[PBE] ScPb2NbO6 (#25), under biaxial strain of -1.5% in the (010) plane (remark: doubtful): electron band mass = 1.00 m_e
[PBE] LiLaTi2O6 (#121), under 3 GPa pressure (remark: doubtful): electron band mass = 0.75 m_e
[SCAN] TiSiO4 (Cmmm): electron band mass = 0.91 m_e
[r2SCAN+D3(BJ)] SrTiO3 (strontium titanate) (#194), under biaxial strain of +2.4% in the (0001) plane: electron band mass = 0.69 m_e; vs lab value: SrTiO3 (Pm-3m): electron mass = 1.3 m_e (density-of-states, degenerate n-type, Schottky barrier tunnelling)